Calculated properties

Crystal; Space group; Functional; Bulk modulus [GPa]
SrAu2GaSn; Imm2; PET-MAD-S 1.6 (machine-learned potential); 65